DFT results

| crystal | symmetry | system | method | near-Fermi-level density of states (DOS, window half-width ≈ 0.4 eV) [states/eV per atom] |
|---|---|---|---|---|
| LaRhSi3 | I4mm | neutral Rh-on-Si antisite (5-fold site), 25-atom cell | DFT (PBEsol) | 0.346 |